amorphous SiO$_2$ surface with an OH density of 4.1 nm⁻², etch step (*O)3Si(OH) + HF(g) + H2O(g) → (*O)3SiF + H2O(g) + H2O(g) (HF replacing OH, with H2O as the proton's relay), reactant-state bonds at one Si centre: r(Si–O) = 1.60/1.63/1.64/1.64 Å, cell area = 1.45 nm²
functional: RPBE//r2SCAN+rVV10
remark: not checked against measurements; one patch of a glass that a learned potential made; one site of one small amorphous model; the surface is metastable, as it has a lower form
co-adsorption energy of both molecules before reaction (negative if bound): -0.78 eV
reaction energy (from the separated reactants to the separated products): -0.45 eV
reaction energy (from the separated reactants to the adsorbed products, before desorption): -0.79 eV
desorption energy of both gaseous products: 0.34 eV